crystal, space group, functional, volume [Å³/atom]
TiMoAl₆, C2/m, r²SCAN, 15.1